NF3 adsorbed on Si-CH3-terminated a-SiO2 (4.1 Si-CH3 nm⁻²), coverage 0.69 per nm², intact | r2SCAN+rVV10 (remark: one small patch, and a learned potential made the glass; at best metastable, as a reacted form is lower in r2SCAN+rVV10) | shortest nonbonded distance from N of the adsorbed species to H of the substrate surface: 2.52 Å | largest adsorption-induced change in F-N bond length: 0.007 Å
N2 on 1 ML H-capped Si(110) (one H atop each top Si), coverage 0.80 per nm², intact | r2SCAN+rVV10 | shortest nonbonded distance from N of the adsorbed species to H of the substrate surface: 3.06 Å | largest-magnitude change in N-N bond length on adsorption (signed): 0.001 Å